First-principles data

PET-OMAD-S (machine-learned potential) predicts that Sn2Ag5Zr in Pmm2, #25 (biaxial ε_∥ = +2%, (100) plane) (remark: doubtful: it relaxed to a cell whose proportions differ from the given one's by over 8%) has a strain energy per atom of 6.119 meV/atom and an average in-plane normal stress (+ tensile, − compressive) of 2.395 GPa.

PET-MAD-S 1.6+D3(BJ) (machine-learned potential) gives Ti2SrPbO6 in Fm-3m, #225 (-2% uniaxial deformation along [001]) a strain energy per atom of 4.311 meV/atom and a stress along the uniaxial loading direction (positive for tension) of -5.977 GPa.

rev-vdW-DF2 predicts that ZrWS2 in Pmm2 (-3% uniaxial strain along [010], other dimensions held) (remark: doubtful) has a strain energy per atom of 15.84 meV/atom.

PBE+D3(BJ) predicts that rutile MgF2 in P42/mnm (+0.5% biaxial strain in the (001) plane) has a strain energy per atom of 0.115 meV/atom and an average in-plane normal stress (+ tensile, − compressive) of 0.910 GPa.

MACE-MPA-0+D3(BJ) (machine-learned potential) gives Ta2ScLaO8 in Cm, #8 (biaxial ε_∥ = +1.5%, (001) plane) a strain energy per atom of 4.467 meV/atom and an average in-plane normal stress (+ tensile, − compressive) of 3.482 GPa.

MACE-MPA-0 (machine-learned potential) gives ordered W0.5Mo0.5 in Cmmm, #65 (under biaxial strain of +2% in the (001) plane, other dimensions fixed) a strain energy per atom of 27.67 meV/atom and an average in-plane normal stress (+ tensile, − compressive) of 13.09 GPa.

GGA-PBEsol gives Sn5Ge5Si6 in Cm (+2.25% biaxial strain in the (001) plane, other dimensions held) a strain energy per atom of 10.48 meV/atom and an average in-plane normal stress (+ tensile, − compressive) of 2.920 GPa.

MACE-MPA-0 (machine-learned potential) predicts that GeSi2N4 in Cc (-3% biaxial strain in the (001) plane, other dimensions held) has a strain energy per atom of 33.89 meV/atom and an average in-plane normal stress (+ tensile, − compressive) of -18.34 GPa.

MACE-MPA-0 (machine-learned potential) predicts that Mn2Fe2Co10NiPd in I4/mmm (+1% biaxial strain in the (001) plane) has a strain energy per atom of 0.823 meV/atom and an average in-plane normal stress (+ tensile, − compressive) of 1.089 GPa.

GGA-PBE gives SnSiSe4 in C2 (-3% biaxial strain in the (010) plane) a strain energy per atom of 4.448 meV/atom and an average in-plane normal stress (+ tensile, − compressive) of -0.727 GPa.

CHGNet 0.3.0 (machine-learned potential) gives δ-WN in P-6m2 (-1% biaxial strain in the (11-20) plane) a strain energy per atom of 2.234 meV/atom and an average in-plane normal stress (+ tensile, − compressive) of -3.539 GPa.

PBE+D3(BJ) predicts that ordered WS0.5Se1.5 in P3m1, #156 (uniaxial ε_[1-100] = +1%, ε_⊥ = 0) has a strain energy per atom of 0.970 meV/atom and a stress along the uniaxial loading direction (positive for tension) of 1.934 GPa.

r²SCAN predicts that a 2D form of Sb2Se2Te (both in-plane lattice constants changed by +1.5%) (remark: doubtful: it includes the strain energy of another functional's geometry) has a strain energy per atom of -1.912 meV/atom.

r²SCAN+D3(BJ)-ATM predicts that Li4AsH in I41/a (-0.75% uniaxial strain along [001]) has a strain energy per atom of 0.175 meV/atom and a stress along the uniaxial loading direction (positive for tension) of -0.506 GPa.

PET-OMAD-S+D3(BJ) (machine-learned potential) predicts that HfPtS4 in P2/m (+1% biaxial strain in the (100) plane) has a strain energy per atom of 1.602 meV/atom and an average in-plane normal stress (+ tensile, − compressive) of 1.362 GPa.

MACE-MPA-0 (machine-learned potential) gives W3Ag in P2/m (+1% biaxial strain in the (001) plane, other dimensions held) a strain energy per atom of 5.393 meV/atom and an average in-plane normal stress (+ tensile, − compressive) of 5.188 GPa.

GGA-PBE gives Ti2CaSrO6 in Cmcm, #63 (biaxial ε_∥ = +1%, (001) plane) a strain energy per atom of 2.149 meV/atom and an average in-plane normal stress (+ tensile, − compressive) of 3.135 GPa.

GFN1-xTB (tight binding) predicts that InAlP2 in P-4m2 (-1% uniaxial strain along [110]) has a strain energy per atom of 0.417 meV/atom and a stress along the uniaxial loading direction (positive for tension) of -0.557 GPa.

GGA-PBEsol predicts that α-LiAlO2 in R-3m (-2.4% biaxial strain in the (0001) plane) has a strain energy per atom of 15.77 meV/atom and an average in-plane normal stress (+ tensile, − compressive) of -13.15 GPa.

GGA-PBE predicts that LaAsTe3 in P2_1/m, #11 (uniaxial ε_[100] = +3%, ε_⊥ = 0) has a strain energy per atom of 7.466 meV/atom and a stress along the uniaxial loading direction (positive for tension) of 2.442 GPa.

vdW-DF-cx predicts that GaCu2Ag3Ni2 in Pmmm, #47 (biaxial ε_∥ = -3%, (001) plane) (remark: doubtful: it includes the strain energy of another functional's geometry) has a strain energy per atom of -1.025 meV/atom.

PBEsol+U predicts that HgZn3Se2Te2 in P3m1 (+3% biaxial strain in the (0001) plane) has a strain energy per atom of 12.62 meV/atom and an average in-plane normal stress (+ tensile, − compressive) of 2.514 GPa.

MEAM (force field) gives Ni2CoFe in Pmm2, #25 (-0.5% uniaxial deformation along [001]) a strain energy per atom of 0.171 meV/atom and a stress along the uniaxial loading direction (positive for tension) of -0.975 GPa.

vdW-DF-cx gives CaSrNF in R3m (+1% biaxial strain in the (0001) plane) a strain energy per atom of 1.723 meV/atom and an average in-plane normal stress (+ tensile, − compressive) of 1.545 GPa.